Crystal; System; Functional; Remark; Activation energy for molecular desorption from the Arrhenius equation at 250 °C [eV]; log10 of the molecular desorption rate constant in s⁻¹ at 150 °C; log10 of the molecular desorption rate constant in s⁻¹ at 250 °C; log10 of the molecular desorption rate constant in s⁻¹ at 350 °C
amorphous SiO2 film surface with an areal OH density of 4.1/nm²; "RuO4 adsorbed on a full inhibitor layer of 2,2,6,6-tetramethyl-3,5-heptanedione (enol) (bound by Hthd + OH* → C11H19O2* + H2O; 1.4 per nm²), supercell area of 1.45 nm²"; transition-state theory on optB88-vdW//r2SCAN+rVV10; "not checked against measurements; one patch of a glass that a learned potential made; the reference layer relaxed to a lower form; the slab has a lower form; with estimated vibrations"; 0.43; 10.3; 11.3; 11.9